## MgCd2ZnO4 (P3m1), -0.5% biaxial strain in the (11-20) plane
AM05 results
hole eff. mass (directional harmonic avg.): 0.340 m_e

## PbZnSeTe (R3m, #160)
DFT-PBE results
hole eff. mass (directional harmonic avg.): 0.558 m_e

## TiSiO$_{4}$ (P-42$_{1}$m, #113)
DFT-PBE results
hole eff. mass (directional harmonic avg.): 1.933 m_e

## HfSi$_{5}$C$_{6}$ (P3m1, #156)
GFN1-xTB (tight binding) results
remark: doubtful
hole eff. mass (directional harmonic avg.): 1.942 m_e

## 21R-SiC (R3m, #160), biaxially strained by +1.6% in the (0001) plane, cell otherwise fixed
DFT-PBE results
hole eff. mass (directional harmonic avg.): 0.500 m_e
energy difference ΔE with respect to the unstrained lattice: 9.399 meV/atom
direction-averaged in-plane stress σ$_{ip}$ (positive for tension): 8.745 GPa
experiment: unstrained SiC (phase not stated): hole mass = 1 m_e (mean value)

## HfZrTi2O8 (Cmm2), +0.5% uniaxial strain along [100]
DFT-PBEsol results
hole eff. mass (directional harmonic avg.): 2.560 m_e
energy difference ΔE with respect to the unstrained lattice: 0.352 meV/atom
axial stress under uniaxial loading (tensile positive): 1.906 GPa

## Cs5RbBr6 (P2/m), on the lattice of Cs5RbI6
DFT-PBE results
remark: doubtful
hole eff. mass (directional harmonic avg.): 1.954 m_e

## SnSSe (P3m1, #156), +2.4% uniaxial deformation along [1-100]
PBE+D3(BJ) results
remark: doubtful
hole eff. mass (directional harmonic avg.): 0.741 m_e